First-principles data

At the r²SCAN level, ZrNb7Ga24 [P4/mmm] shows a density ρ of 7.91 g cm⁻³, an energy relative to the most stable decomposition products of 1 meV atom⁻¹, a cohesive energy E_c of 4.08 eV atom⁻¹ and a total density of states (TDOS) at E_F of 0.16 per eV per atom. At the r²SCAN level, Cu4Hg8Ga3IrS16 [I-4] shows a K_0 of 69 GPa. At the r²SCAN level, Ag2NiF4 [P21/c] shows a largest local moment of 1.70 Bohr magnetons, a saturation magnetic polarisation J_s of 0.00 T and a ferromagnetic stabilization energy relative to the lowest competing magnetic order of -35 meV per magnetic atom. According to the study of a defect (r²SCAN, against HSE06's band edges), nickel substituting for silicon (Ni(Si)) in BeSiAsP [Cc] has a formation energy of the defect with the Fermi level at mid-gap, under growth conditions that favour it of 1.91 eV. According to r²SCAN, V5Mn6Ga [Immm] has a density ρ of 6.77 g cm⁻³, an energy relative to the most stable decomposition products of -3 meV atom⁻¹, a cohesive energy E_c of 4.05 eV atom⁻¹ and a total density of states (TDOS) at E_F of 0.48 per eV per atom. At the r²SCAN level, Ba2Ge5Si3O18(0001) [P-6] (remark: may be polar) shows a surface formation energy of 1.39 J m⁻². At the r²SCAN+rVV10 level, Ba2Au3Sn [Pmm2] shows a magnetization M of 0.00 Bohr magnetons per atom. According to r²SCANh, Zn12Ge5O20(CO4) [P1] has a formation energy from the elements of -1.70 eV atom⁻¹. According to r²SCAN+rVV10, Hg3In2Se6 [R3] has a K_0 of 34 GPa. According to r²SCAN+U, mawbyite (PbFe2(AsO4)2(OH)2) has a density ρ of 5.30 g cm⁻³ and an energy relative to the most stable decomposition products of 7 meV atom⁻¹. When PbFe2(AsO4)2(OH)2 (carminite, Cccm) is measured, the density is 5.22 g/cm³. According to r²SCAN, BiIr2O6 [P-31m] has a formation energy from the elements of -0.94 eV atom⁻¹. At the r²SCAN level, Y4Pt3Si [Pmm2] shows a density ρ of 9.02 g cm⁻³, an energy relative to the most stable decomposition products of 19 meV atom⁻¹, a cohesive energy E_c of 5.99 eV atom⁻¹ and a total density of states (TDOS) at E_F of 0.62 per eV per atom. According to r²SCAN, Mn4RuGe3 [P-31m] has a magnetization M of 1.78 Bohr magnetons per atom. At the r²SCAN level, La4FeSi5O18 [Pm] shows a density ρ of 4.25 g cm⁻³, an energy relative to the most stable decomposition products of 86 meV atom⁻¹ and a cohesive energy E_c of 6.52 eV atom⁻¹. At the r²SCAN level, SrSc4Pd5(001) [P4/mmm] (remark: on (001), next to Pd, Sc and Sr) shows a r2SCAN dissociative adsorption energy of H2 (adjacent fragments) of -0.71 eV. According to r²SCAN, CrGa2 [P4/mmm] has an average volume per atom of 17.1 A^3/atom. According to r²SCAN, PdPt8 [I4/mmm] (remark: the magnetic order is undecided) has a largest local moment of 0.37 Bohr magnetons, a saturation magnetic polarisation J_s of 0.25 T, an abs((N_↑ − N_↓)/(N_↑ + N_↓)) at E_F of 27 % and a ferromagnetic stabilization energy relative to the lowest competing magnetic order of 2 meV per magnetic atom. According to PET-MAD, by classical dynamics, CaNi3ZnAl [P-62m] (temperature: 800) has an average linear CTE (300–800 K, MD with a universal MLIP) of 15.1 10⁻⁶/K. At the r²SCAN+U level, the (110) surface of Nd3FeO6 [Cmc21] (remark: 4f levels left out) shows an ionization potential (IP) of 4.73 eV. At the r²SCAN level, Pr6Zn5 [I4/mmm] (remark: 4f moments left out; the magnetic order is undecided) shows a magnetization M of 0.06 Bohr magnetons per atom. According to r²SCAN, Zn16TaSi15O48 [P1] has a formation energy from the elements of -2.44 eV atom⁻¹. According to HSE, stannite-type Ag2ZnSnS4 has a HSE06 main Raman peak position in the region above 50 cm⁻¹ of 333 cm^-1, a HSE06-calculated scattering efficiency S of the strongest Raman band above 50 cm⁻¹ of 3277.4 10⁻⁹ per cm and steradian, a HSE06-calculated total Raman efficiency S_tot for shifts above 50 cm⁻¹ without LO lines of 6119.4 10⁻⁹ per cm and steradian, a fraction of the total integrated Raman intensity in the strongest peak (HSE06) of 54 % and a highest Γ-point phonon frequency without LO–TO splitting (HSE06) of 345 cm^-1. At the r²SCAN+rVV10 level, the (0001) surface of Rb2SnAs2Se6 [P-3] shows an electron affinity (semilocal DFT) of 2.98 eV and a semilocal IP of 3.89 eV. According to r²SCAN, PuNi3-type YIr3(01-18) has a WF of 4.46 eV. At the r²SCAN level, KAgBiCl5(11-2) [C2/c] shows a surface formation energy of 0.13 J m⁻². According to r²SCAN, IrIn6 [P4/mmm] has a calculated band gap of 0.00 eV. At the DD-r²SCANH with spin-orbit coupling level, half-Heusler ZrPdSn shows a calculated band gap of 0.71 eV. At the r²SCANh level, La24YGa7O48 [Cm] shows a magnetization M of 0.00 Bohr magnetons per atom. According to r²SCAN, Pd7In3 [C2/m] has a mean energy for a set of vacant lattice sites of 0.91 eV. At the r²SCAN+D4 level, NbSeS [Pnma] shows a K_0 of 43 GPa. At the r²SCAN level, In2Ga4O9 [P-3c1] shows a density ρ of 6.80 g cm⁻³, an energy relative to the most stable decomposition products of 51 meV atom⁻¹ and a cohesive energy E_c of 4.74 eV atom⁻¹. At the r²SCAN level, Zr3SiN [Cmcm] shows a density ρ of 6.31 g cm⁻³, an energy relative to the most stable decomposition products of -25 meV atom⁻¹, a cohesive energy E_c of 6.61 eV atom⁻¹ and a total density of states (TDOS) at E_F of 0.43 per eV per atom.